Simulation summary

monoclinic Tl2HSBr (P21/m, monoclinic) / r2SCAN meta-GGA / V/N 27.2 Å³/atom
orthorhombic Hf2PbGeO8 (Cmm2, orthorhombic) / DFT (PBEsol) / theoretical smallest direct gap 1.274 eV
Ga2AlSbAs2 (C222) / HISS / theoretical energy band gap 0.00 eV
TaWTi (Amm2), on the lattice of TaWMo / r2SCAN meta-GGA / intrinsic resistivity at 300 K 23.6 uOhm cm